Computed values

formula & symmetry & functional & result \\
\hline
SrNb8O14 & Pbam & HSE06 hybrid DFT & calculated band-gap energy 0.92 eV \\
C20H30Se & C2 & r²SCAN+rVV10 & atomic volume 8.4 A^3/atom \\